Calculated properties

In3GaS4Te2 in Cm, Cl substituting for S (site 4 of 4), 1 in 12 by DFT (r2SCAN) -> substitution energy 0.03 eV
Sc5SbSe4 in Immm, (010) surface, 9.7 Å slab by MACE-MPA-0 (machine-learned potential) -> surface energy σ 0.75 J m⁻²
Heusler TiCu2Al by PBEsol+DMFT -> largest paramagnetic-state d-shell local moment at long times 0.142 μB, maximum instantaneous local moment of a d shell 1.659 μB
BaBOF3 in P21/c, silicon substituting for boron (Si_{B}), substituted fraction x = 1/8 by r2SCAN+rVV10 (remark: doubtful: the cell isn't fully relaxed) -> total spin moment per cell 1 μB, maximum atom-resolved spin moment 0.121 μB